Simulation summary

bixbyite In₂O₃ (Ia3̄), magnesium-hafnium pair (Mg_In–Hf_In), charge 0, on the In site with 6 O at 2.13 to 2.23 Å and the In site with 6 O at 2.18 Å, atom: Mg with 6 O at 2.11 to 2.25 Å, part of the defect by HSE06 ΔSCF on r2SCAN geometries (remark: such values missed their lab check, which had only other elements; the frozen core may make Mg's shifts 10 to 20% too large) -> Mg 2p core-level binding energy shift relative to substitutional Mg on the In site in charge state -1 0.54 eV
rock-salt MgO, nickel replacing magnesium (Ni_Mg), charge +2, atom: Mg with 6 O at 2.04 to 2.35 Å, 4.3 Å from the defect by r2SCAN ΔSCF (remark: such values missed their lab check, which had only other elements; the frozen core may make Mg's shifts 10 to 20% too large) -> EB(Mg 2p) − EB(Mg 2p, perfect crystal) 0.79 eV, initial-state contribution to the Mg 2p core-level shift relative to the perfect crystal 0.82 eV, screening contribution to the Mg 2p binding-energy shift with respect to the pristine crystal -0.03 eV
4H-SiC, fluorine-magnesium pair (Fᵢ–Mg_Si), 4H polytype, charge -1, on the Si site with 4 C at 1.88 to 1.89 Å, atom: Mg with 1 F at 1.77 Å, 4 C at 2.02 to 2.32 Å and 3 Si at 2.57 to 2.59 Å, part of the defect by HSE06 ΔSCF on r2SCAN geometries (remark: such values missed their lab check, which had only other elements; the frozen core may make Mg's shifts 10 to 20% too large) -> Mg 2p core-level binding energy shift relative to substitutional Mg on the Si site in charge state -2 0.94 eV